Ti-alloyed polar Pca2₁ Hf$_{0.5}$Zr$_{0.5}$O$_2$ with Ti on 6.25% of cation sites, biaxially strained (+1%) (001) film, one Hf$_{15}$Zr$_{15}$Ti$_2$O$_{64}$ special quasi-random supercell, monodomain state, direction 1 the long axis and direction 3 the polar axis, with P measured from fluorite; DFT-LDA (remark: not checked against measurements); e33: -2.16 C/m2; e31: -2.44 C/m2; e32: -1.99 C/m2; e15: -0.48 C/m2; e24: 0.66 C/m2
Pca21-phase Hf$_{0.5}$Zr$_{0.5}$O$_2$ with W on 12.5% and vacancies on 6.25% of the cation sites, the vacancies compensating the dopant charge, cell and ions relaxed to zero stress, single Zr$_{14}$Hf$_{12}$W$_4$O$_{64}$ SQS cell, single-domain state, 1 along the long axis, 3 along P measured from the fluorite phase; r2SCAN+rVV10 (remark: not checked against measurements; the polar phase is strongly distorted; functionals disagree widely); e33: -1.09 C/m2
Mg-Mo co-doped wurtzite GaN with 6.25% Mg and 2.08% Mo on the cation sites, σ = 0, monodomain, single SQS configuration, Ga$_{44}$Mg$_3$MoN$_{48}$; HSE (remark: not checked against measurements); e33: 0.79 C/m2; e31: -0.43 C/m2; e15: -0.27 C/m2; clamped-film piezoelectric coefficient e$_{31}$,f: -0.63 C/m2
cation-codoped polar orthorhombic ZrO$_2$ containing Sc (6.25% of cation sites) and Mo (3.12% of cation sites), cell and ions relaxed to zero stress, single Zr$_{29}$Sc$_2$MoO$_{64}$ SQS cell, single-domain state, 1 along the long axis, 3 along P measured from the fluorite phase; DFT-LDA (remark: not checked against measurements); e33: -1.89 C/m2; e31: -1.57 C/m2; e32: -1.86 C/m2; e15: -0.24 C/m2; e24: 0.80 C/m2
La-doped wurtzite AlN with La on 4.17% of cation sites, σ = 0, monodomain, single SQS configuration, Al$_{46}$La$_2$N$_{48}$; r²SCAN (remark: not checked against measurements); e33: 1.50 C/m2; e31: -0.56 C/m2; e15: -0.40 C/m2; clamped-film piezoelectric coefficient e$_{31}$,f: -1.00 C/m2
polar orthorhombic (Pca21) Hf0.5Zr0.5O2 with Y on 6.25% of the cation sites and compensating vacancies on 1.56% of the O sites, (001) film at -1% biaxial strain, one quasi-random Hf15Zr15Y2O63 cell, single domain, axis 1 the long one and 3 along the polarization as counted from fluorite; r²SCAN (remark: not checked against measurements); e33: -0.96 C/m2; e31: -1.04 C/m2; e32: -1.52 C/m2; e15: -0.12 C/m2; e24: 0.72 C/m2
vacancy-compensated Ca-doped Pca2₁ HfO$_2$, Ca on 6.25% of cation sites and vacancies on 3.12% of O sites, biaxially strained (+2%) (111) film, one Hf$_{30}$Ca$_2$O$_{62}$ special quasi-random supercell, monodomain state, direction 1 the long axis and direction 3 the polar axis, with P measured from fluorite; DFT-LDA (remark: not checked against measurements); e33: -0.88 C/m2; e31: -0.72 C/m2; e32: -1.42 C/m2; e15: 0.10 C/m2; e24: 0.90 C/m2
polar orthorhombic (Pca21) Hf0.5Zr0.5O2 with N on 1.56% of the anion sites and F on 1.56% of the anion sites, cell and ions relaxed to zero stress, single Hf$_{16}$Zr$_{16}$O$_{62}$NF SQS cell, single-domain state, 1 along the long axis, 3 along P measured from the fluorite phase; r²SCAN (remark: not checked against measurements); e33: -1.24 C/m2; e31: -1.81 C/m2; e32: -1.60 C/m2; e15: -0.30 C/m2; e24: 0.65 C/m2
vacancy-compensated Sc-doped Pca2₁ ZrO$_2$, Sc on 6.25% of cation sites and vacancies on 1.56% of O sites, biaxially strained (-2%) (111) film, one Zr$_{30}$Sc$_2$O$_{63}$ special quasi-random supercell, monodomain state, direction 1 the long axis and direction 3 the polar axis, with P measured from fluorite; r2SCAN+rVV10 (remark: not checked against measurements); e33: -1.89 C/m2; e31: -0.87 C/m2; e32: -1.90 C/m2; e15: -0.11 C/m2; e24: 0.75 C/m2
polar orthorhombic (Pca2_1) HfO$_2$, La on 6.25% of cation sites, Si on 3.12% of cation sites, compensating O vacancies on 1.56% of O sites, cell and ions relaxed to zero stress, single Hf$_{29}$La$_2$SiO$_{63}$ SQS cell, single-domain state, 1 along the long axis, 3 along P measured from the fluorite phase; HSE (remark: not checked against measurements; a more distorted form of the stress-free polar phase is lower); e33: -1.20 C/m2; e31: -1.77 C/m2; e32: -1.24 C/m2; e15: -0.22 C/m2; e24: 0.56 C/m2
Li-Si co-doped wurtzite GaN with 12.5% Li and 25% Si on the cation sites, σ = 0, monodomain, single SQS configuration, Ga$_{30}$Si$_{12}$Li$_6$N$_{48}$; GGA-PBEsol (remark: not checked against measurements); e33: 0.79 C/m2; e31: -0.38 C/m2; e15: -0.26 C/m2; clamped-film piezoelectric coefficient e$_{31}$,f: -0.58 C/m2
Ga-doped wurtzite AlN with Ga on 50% of cation sites, σ = 0, monodomain, single SQS configuration, Al$_{24}$Ga$_{24}$N$_{48}$; r2SCAN+rVV10 (remark: not checked against measurements); e33: 1.08 C/m2; e31: -0.51 C/m2; e15: -0.33 C/m2; clamped-film piezoelectric coefficient e$_{31}$,f: -0.78 C/m2
Na-Ga co-doped wurtzite ZnO with 25% Na and 25% Ga on the cation sites, σ = 0, monodomain, single SQS configuration, Zn$_{24}$Na$_{12}$Ga$_{12}$O$_{48}$; r2SCAN+rVV10 (remark: not checked against measurements; the gap is narrow, which makes responses unsure); e33: 1.24 C/m2; e31: -0.55 C/m2; e15: -0.46 C/m2; clamped-film piezoelectric coefficient e$_{31}$,f: -1.24 C/m2
Lu-doped wurtzite GaN with Lu on 50% of cation sites, σ = 0, monodomain, single SQS configuration, Ga$_{24}$Lu$_{24}$N$_{48}$; DFT-LDA (remark: not checked against measurements); e33: 2.49 C/m2; e31: -0.62 C/m2; e15: -0.22 C/m2; clamped-film piezoelectric coefficient e$_{31}$,f: -2.55 C/m2
Na-Ga co-doped wurtzite ZnO with 16.7% Na and 16.7% Ga on the cation sites, σ = 0, monodomain, single SQS configuration, Zn$_{32}$Na$_8$Ga$_8$O$_{48}$; r2SCAN+rVV10 (remark: not checked against measurements); e33: 1.22 C/m2; e31: -0.57 C/m2; e15: -0.47 C/m2; clamped-film piezoelectric coefficient e$_{31}$,f: -1.25 C/m2
polar orthorhombic (Pca2_1) Hf$_{0.5}$Zr$_{0.5}$O$_2$, La on 3.12% of cation sites, Ga on 3.12% of cation sites, compensating O vacancies on 1.56% of O sites, cell and ions relaxed to zero stress, single Hf$_{15}$Zr$_{15}$LaGaO$_{63}$ SQS cell, single-domain state, 1 along the long axis, 3 along P measured from the fluorite phase; HSE (remark: not checked against measurements); e33: -1.38 C/m2; e31: -1.71 C/m2; e32: -1.65 C/m2; e15: -0.25 C/m2; e24: 0.48 C/m2